Computed values

Task: estimate the PBEsol result for Al₅Ga₃P₄As₄ (#1) (-3% uniaxial strain along [100]).
Answer: volume per atom 17 Å^3/atom

Q: What does r²SCAN give for Sr₃Cu₂Fe₂O₅Se₂ (#139)?
A: The magnetization M is 0.7 μB per atom.

Q: What does HSE06 give for CuAsSe₄ (#12) (+5.4% shear strain between [100] and [010])?
A: The computed band gap is 0.0 eV.

Q: What does PET-OMat-S (machine-learned potential) give for Zr₆GaP₂ (#189) (-1.5% biaxial strain in the (0001) plane)?
A: The energy relative to the unstrained structure is 5.258 meV/atom and the mean in-plane normal stress in the tension-positive convention is -2.923 GPa.

Task: estimate the GLLB-SC result for Na2SnBrI3 (I4mm).
Answer: conduction-band effective mass 0.19 m_e

Task: estimate the TPSS result for Sc₂CoNiZn₂ (#12).
Answer: average DOS within approximately ±0.4 eV of the Fermi level 0.771 states/eV per atom

Q: What does SCAN give for Y₂AuMg (#225)?
A: The computed band gap is 0.0 eV.

Q: What does HSE06+D3(BJ) give for Sb4SSe3Te2 (R3m)?
A: The computed smallest direct gap is 0.650 eV.

Q: What does r²SCAN give for K₂O₈IBr (#119)?
A: The volume per atom is 18 Å^3/atom.

Q: What does HISS give for BaAgZn₂ (#166)?
A: The lowest zone-center optical phonon frequency (negative if imaginary) is 47.28 cm^-1.

Task: estimate the HSE06 result for Pb₂MgSTeSe (#8) (remark: doubtful: it includes the strain energy of another functional's geometry).
Answer: formation energy from the elements -0.7 eV/atom

Task: estimate the SOGGA result for Zr₂PdCu₃Al₂ (#156).
Answer: volume per atom 15 Å^3/atom